| Compound | Case | Theory | Remark | Result |
|---|---|---|---|---|
| α-cristobalite SiO2(101) with 4.9 single silanols per nm² | C atom (in C8H21HfN2; bonded to 2 H, N and C; C-N 1.46 Å, C-C 1.53 Å; one of 3 alike) of the adsorbed product of the step O-Hf(NEt2)3* → O-HfH(NEt2)2* + EtN=CHMe (earlier: Hf(NEt2)4 binds at O-H and loses NEt2 as HNEt2), coverage 0.61 per nm² | HSE06 ΔSCF on r²SCAN+rVV10 geometries | not checked against measurements; the product may have lower forms | core-level C 1s binding-energy shift (relative to C bonded to 2 H, N and C in gaseous Hf(NEt2)4) -0.06 eV |
| non-crystalline InGaZnO4 | Zn atom (neighbours O at 1.85, 1.93, 2.02 and 2.07 Å; nearest metal Ga at 2.93 Å), defect-free, quenched sample 4 | r2SCAN meta-GGA | not checked against measurements; a learned potential made the glass | initial-state chemical shift of the Zn 1s binding energy from its mean in the defect-free film -0.06 eV |
| hydroxylated (-111) surface of monoclinic HfO2 with 2.3 terminal and 2.3 bridging OH groups per nm² | Cl atom (bonded to B; accepting an H bond from O) of intact adsorbed BCl3, coverage 0.76 per nm² | HSE06 ΔSCF on r²SCAN+rVV10 geometries | its lab check passed, but had no case like this; a bond of the surface opens | Cl 2p3/2 XPS binding energy referred to the vacuum level of the surface before adsorption and calibrated to a single measured peak 204.33 eV |
| RuO(Me-amd)* → RuO* + Me-amd* over Ru(0001) | Me-amd: N,N'-dimethylacetamidinate | optB88-vdW//rev-vdW-DF2 | the same calculation in rev-vdW-DF2 missed its lab check | forward activation barrier from the adsorbed reactant 0.42 eV |
| β-N4Si3 | complex of C incorporated on the Si sublattice and H at an interstitial site, charge -3, atom: Si with 4 N at 1.73 to 2.08 Å and 1 C at 2.00 Å, 2.0 Å from the defect | r2SCAN meta-GGA | - | QTAIM atomic charge of Si in the ground state 3.02 e; shift in the QTAIM atomic charge of Si from its value in the defect-free crystal -0.06 e |